First-principles data

formula  space group  system  method  remark  result
alpha-TeO2  P41212  P on O's site  r²SCAN  this charge state isn't settled  P site-projected magnetic moment inside the PAW augmentation sphere, defect charge +4 -0.01 Bohr magnetons; P site-projected magnetic moment inside the PAW augmentation sphere, defect charge +2 0.02 Bohr magnetons
3R-molybdenum disulphide  -  interstitial P  r2SCAN+rVV10  the spin is unsure; a lower state may be missing; this charge state isn't settled  P site-projected magnetic moment inside the PAW augmentation sphere, defect charge 0 -0.01 Bohr magnetons
boron carbide  Cm  interstitial P  r²SCAN  the spin is unsure; a lower state may be missing; this charge state isn't settled  P site-projected magnetic moment inside the PAW augmentation sphere, defect charge +2 0.01 Bohr magnetons; P site-projected magnetic moment inside the PAW augmentation sphere, defect charge 0 0.04 Bohr magnetons